The reaction O-Al(acac)2* + H2O + H2O → O-Al(OH)(acac)* + Hacac + H2O (co-reactant's ligand exchange; following O-H* + Al(acac)3 → O-Al(acac)2* + Hacac; the grafted Al is bonded to one O of the surface) on α-cristobalite SiO2(101) with a single-silanol surface concentration of 4.9 × 10¹⁴ cm⁻² (1.63 nm² cell) was studied in r2SCAN+rVV10, where its zero-point correction to the co-adsorption energy of both molecules before reaction equals 0.21 eV and its reaction zero-point energy change ΔZPE (infinitely separated reactants to infinitely separated products) equals 0.09 eV. The etch step *ZnF2 + *O + HF(g) + HF(g) → *ZnF2-F + *O-H + HF(g), where F is shared with Zn and Zn (HF splitting its H-F bond over ZnF2 and O, with a second HF as the proton's relay) on fluorinated wurtzite ZnO(0001) with 5.6 F per nm² in bridging sites (1.08 nm² cell) was studied in r2SCAN+rVV10 (remark: the polar slab has an unscreened field), where its ΔZPE for co-adsorption of both molecules prior to reaction equals 0.12 eV.